Simulation summary

DFT-LDA predicts that ordered MoSe<sub>0.5</sub>S<sub>1.5</sub> (space group Cm) has an alloy formation enthalpy from the R3m parent compounds MoS<sub>2</sub> and MoSe<sub>2</sub> of 3.208 meV/atom.

PBE+D3(BJ) predicts that ordered MoSe<sub>1.75</sub>S<sub>0.25</sub> (space group R3m) has an alloy formation enthalpy from the R3m parent compounds MoS<sub>2</sub> and MoSe<sub>2</sub> of 0.824 meV/atom.

PBE+D3(BJ) gives MoSSe (space group Pm) an alloy formation enthalpy from the R3m parent compounds MoS<sub>2</sub> and MoSe<sub>2</sub> of 1.706 meV/atom.